## hexagonal YInO3 [P6_3cm], titanium at the indium position, 1/6 substitution
r2SCAN+rVV10 results
substitution energy E_sub: -3.20 eV